Simulation summary

scalar-relativistic CCSD(T) run on an isolated pair of neutral Na and Pb atoms, lowest electronic state found, relative to the separate atoms (remark: not checked against measurements) finished: interaction energy ΔE_int at 0.35 Å = 3747.7 eV, interaction energy ΔE_int at 0.4 Å = 2631.2 eV, interaction energy ΔE_int at 0.45 Å = 1890.3 eV, interaction energy ΔE_int at 0.5 Å = 1379.5 eV, interaction energy ΔE_int at 0.6 Å = 771.1 eV, interaction energy ΔE_int at 0.7 Å = 460.0 eV
scalar-relativistic ωB97M-V run on pair of neutral Mg and Tc atoms in vacuum, lowest-energy spin-unrestricted solution found (remark: unlike r2SCAN's) finished: number of excess majority-spin electrons at a distance of 0.7 Å = 3, number of excess majority-spin electrons at a distance of 1.4 Å = 1
PBE0-D3(BJ) on r2SCAN+rVV10 geometries run on Si44N62H26 model of a-SiN:H with 20% hydrogen content, reaction Si-H + HF → Si-F + H2 of one molecule with one Si-H bond, for one typical Si–H bond of length 1.49 Å, with Si bound to 1 H and 3 N and the departing H bound to 1 Si (remark: the same calculation in r2SCAN+rVV10 missed its lab check on reaction energies; the glass is a bond-switching model) finished: ΔEr (free gas + empty glass → reacted glass + free gaseous byproduct, < 0 if favorable) = -1.35 eV
B2GP-PLYP-D3(BJ)//ωB97X-D3(BJ) run on gaseous HN3, name: hydrazoic acid (remark: the ion is at best metastable) finished: EA (adiabatic) = -0.22 eV
DFT (r2SCAN) run on amorphous In-Ga-Zn oxide (In:Ga:Zn = 1:2:1), O atom (bonded to 3 Ga; 3.58 Å from the defect) at interstitial H (charge +1; as a hydroxyl; nearest metals Ga at 2.4 Å, Ga at 2.4 Å, Zn at 2.4 Å, Ga at 2.7 Å and Zn at 2.9 Å) (remark: not checked against measurements; a learned potential made the glass; without the cell's charged background, about 0.2 eV higher per unit of positive charge; with the core hole its sign may differ) finished: O 1s binding energy shift in the initial-state approximation, relative to the O mean in the pristine film = 0.10 eV, O 1s BE shift (initial state only, same atom, defective minus pristine) = 0.23 eV
RPBE on rescaled rev-vdW-DF2 geometries run on Sb-substituted RuAl(100) (Al-terminated, one Al → Sb, site depth 2.8 Å) (remark: the same calculation in rev-vdW-DF2 missed its lab check on pure metals) finished: E_subst for Sb replacing Al, with μ(Sb) = E(SbH3, gas) − (3/2)E(H2, gas) and μ(Al) = E(solid Al) per atom = 0.30 eV, ΔE_seg (this site minus the equivalent site at 5.8 Å depth) = 0.22 eV
r2SCAN+rVV10 run on single K atom on suspended single-layer 1T-PtSe2 with one V_Se in the top face (remark: not checked against measurements; may not be converged) finished: through-sheet diffusion barrier from above, starting at the landing site = 4.37 eV, ΔE‡ for upward passage through the sheet, relative to the landing site on the lower face = 4.01 eV
transition-state theory on optB88-vdW//r2SCAN+rVV10 run on amorphous Al2O3 with 7.2 OH per nm², reaction O-H* + MoOF4 → O-MoOF3* + HF at a full inhibitor layer of aniline (bound by aniline + OH* → C6H6N* + H2O; 4.5 per nm²), less one molecule per cell,, 1.11 nm² cell, gas at 10 Pa (remark: not checked against measurements; a higher saddle may lie on the way; one patch of a glass that a learned potential made; other bonds change too; the slab has a lower form; with estimated vibrations) finished: log10 of the net rate per site in s⁻¹ at 250 °C, ignoring competing reactions = -4.4, log10 of the net rate per site in s⁻¹ at 400 °C, ignoring competing reactions = -3.6, log10 of the net rate per site in s⁻¹ at 550 °C, ignoring competing reactions = -3.1
optB88-vdW//rev-vdW-DF2 run on reaction 3 Pt(MeCp)(CH3)3(g) + SiHCl3(g) → Pt3Si(s) + 3 cyclo[C(CH2)CHCHCHCH](g) + 2 C2H4(g) + 5 CH4(g) + 3 HCl(g) (remark: this method missed its lab check, putting depositions too far uphill) finished: electronic energy change of the reaction, ΔE = -0.85 eV, ΔrG at 200 °C, pi = 1 bar for every gas = -7.05 eV, ΔrG at 300 °C, pi = 1 bar for every gas = -8.20 eV, ΔrG at 400 °C, pi = 1 bar for every gas = -9.33 eV
binary-encounter-Bethe (BEB) theory on Hartree-Fock orbitals with an ωB97M-V threshold run on gaseous AuCl2, name: gold dichloride (remark: not checked against measurements; Hartree-Fock's electronic state may differ from DFT's) finished: total electron impact ionisation cross-section at 100 eV = 10.5 Å², total electron impact ionisation cross-section at 200 eV = 8.47 Å², total electron impact ionisation cross-section at 500 eV = 5.06 Å², total electron impact ionisation cross-section at 1000 eV = 3.09 Å²
r2SCAN-D4//ωB97X-D3(BJ) run on gas-phase ligand exchange between CrO2Cl2 and Si2H6 to form CrH(O)2Cl and SiH3SiH2Cl (remark: not checked against measurements) finished: activation enthalpy ΔH‡ at 298 K for the singlet pathway from isolated reactants = 99.8 kJ mol⁻¹
LAK on r2SCAN geometries run on a-InZnO (In:Zn = 1:3), Zn atom (neighbours O at 1.89, 1.93, 1.95 and 1.95 Å; nearest metal Zn at 2.73 Å; 4.03 Å from the defect) at interstitial H (charge 0; as H on metal; nearest metals Zn at 1.7 Å, Zn at 2.0 Å, Zn at 2.2 Å, Zn at 2.7 Å and Zn at 2.8 Å) (remark: a learned potential made the glass; the structure isn't a minimum in HSE06; this form is never the stable one in HSE06) finished: s-like net spin within the atom's PAW radius = 0.001 electrons, np↑ − np↓ within the atomic PAW sphere = 0.004 electrons, d component of the site-projected spin magnetisation (PAW sphere) = 0.008 electrons
r2SCAN+rVV10//rev-vdW-DF2 run on the reaction W(C2H5)F2* → WF2* + C2H5* on W(110) (remark: this method puts whole depositions too far uphill) finished: ΔE_rxn (species adsorbed separately) = -0.47 eV
LAK on r2SCAN geometries run on amorphous phase of InGaZnO4 (3 K/ps quench), O atom (bonded to 1 In and 3 Zn; to 1 In and 2 Zn without the defect; 2.68 Å from the defect) at interstitial H (charge -1; as H on metal; nearest metals Ga at 1.6 Å, In at 2.1 Å, Zn at 2.6 Å, Zn at 3.2 Å and Zn at 3.3 Å) (remark: such values missed their lab check; a learned potential made the glass; usually not the lowest form at this charge; includes a lasting rearrangement of the glass) finished: ¹⁷O quadrupolar coupling constant C_Q = 4.04 MHz
DFT (r2SCAN) run on Si dangling bond (backed by three C) with P in place of the Si near the interface of SiO2 on the polar faces of 4H-SiC (model 3), Si-face (0001) 4H-SiC under study at interface 1 with SiO2, defect depth 0.7 Å in the 4H-SiC (remark: one site in one model; the same calculation in HSE06 missed its lab check) finished: ε(+1/0) − E_VBM, 4H-SiC = 0.35 eV
binary-encounter-Bethe (BEB) theory on Hartree-Fock orbitals with an ωB97M-V threshold run on gaseous Fe(dmbd)(CO)2, name: dicarbonyl(2,3-dimethylbutadiene)iron (remark: not checked against measurements; Hartree-Fock's electronic state may differ from DFT's; a ground state's spin is unsure) finished: total electron impact ionisation cross-section at 50 eV = 19.3 Å², total electron impact ionisation cross-section at 70 eV = 21.2 Å², total electron impact ionisation cross-section at 100 eV = 21.4 Å², total electron impact ionisation cross-section at 200 eV = 17.9 Å², total electron impact ionisation cross-section at 500 eV = 11.1 Å², total electron impact ionisation cross-section at 1000 eV = 6.85 Å²